Computed values

HfTiSi4 (F222), (110) surface, 6.4 Å film | PBE | mean distance to the nearest neighbour 2.488 Å | distance between the film's outermost nuclei 5.737 Å | shortest distance between two atoms 2.401 Å
ThGeO4 (thorium germanate) (I41/amd), (100) surface, thickness t = 10.9 Å | r2SCAN | mean distance to the nearest neighbour 1.849 Å | distance between the film's outermost nuclei 9.720 Å | shortest distance between two atoms 1.729 Å
NiSi, (100) film, about 8 Å thick, with Ge for the outermost Si | PBEsol | mean distance to the nearest neighbour 2.296 Å | height between the outermost atoms 7.109 Å | distance from a replaced site to the nearest atom of the rest of the film 2.390 Å
hcp nickel (0001) (P63/mmc), thickness t = 4.0 Å | PBEsol | mean distance to the nearest neighbour 2.407 Å | distance between the film's outermost nuclei 1.950 Å | shortest distance between two atoms 2.407 Å
ordered CdS0.5Se0.5 (11-20) (R-3m), thickness t = 5.9 Å | PBEsol | mean distance to the nearest neighbour 2.689 Å | distance between the film's outermost nuclei 3.969 Å | shortest distance between two atoms 2.644 Å
CuO (cupric oxide) (P42/mmc), (101) surface, thickness t = 7.5 Å | PBEsol | mean distance to the nearest neighbour 1.867 Å | distance between the film's outermost nuclei 6.108 Å | shortest distance between two atoms 1.830 Å
AgInLi2 (110) (F-43m), thickness t = 11.5 Å | PBEsol | mean distance to the nearest neighbour 2.738 Å | distance between the film's outermost nuclei 9.240 Å | shortest distance between two atoms 2.685 Å
Ge5Si2C (P3m1), (11-20) surface, 9.4 Å film | LDA | mean distance to the nearest neighbour 2.195 Å | distance between the film's outermost nuclei 8.506 Å | shortest distance between two atoms 1.774 Å